Simulation summary

Crystal	System	Theory	Remark	Strongest-binding-site segregation energy, relative to the most stable site in bulk Rh (negative if bound) [eV]
Cu impurity in a Σ3 [1-10](112) symmetric tilt boundary of FCC Rh	1.41 solute atoms per nm²	r2SCAN	this method missed its lab check	-0.15